transition-state theory on ωB97M-V//r2SCAN+rVV10 predicts that the reaction O-H* + O-Zr(C5H5)(NMe2)2* → (O)2Zr(C5H5)(NMe2)* + HNMe2 (later ligand exchange; following O-H* + ZrCp(NMe2)3 → O-Zr(C5H5)(NMe2)2* + HNMe2; the grafted Zr is bonded to two O of the surface) on hydroxylated monoclinic HfO2(-111), with 2.3 terminal OH and 2.3 bridging OH per nm² (1.31 nm² cell) (remark: r2SCAN+rVV10 missed its lab check on barriers; a higher saddle may lie on the way; the products lie above the transition state) has a log10 of the rate constant of crossing the barrier in s⁻¹ (100 °C) of -3.3, a log10 of the rate constant of crossing the barrier in s⁻¹ (200 °C) of 0.3, a log10 of the rate constant of crossing the barrier in s⁻¹ (300 °C) of 2.6 and a log10 of the rate constant of crossing the barrier in s⁻¹ (400 °C) of 4.2.